Computed values

## ilmenite-type sodium niobium oxide
DFT-LDA results
formation enthalpy: -2.90 eV per atom
expt.: NaNbO3 (rhombic, Pbcm): formation enthalpy -1325 kJ/mol, or -2.747 eV/atom (298 K)

## Ba2ZrTiO6 (space group P4/mmm)
GGA-PBEsol results
formation enthalpy: -3.27 eV per atom

## ReRu (space group R-3m)
PET-OMAD-S (machine-learned potential) results
formation enthalpy: 0.03 eV per atom

## HgZnSeTe (space group R3m)
GGA-PBEsol results
formation enthalpy: -0.34 eV per atom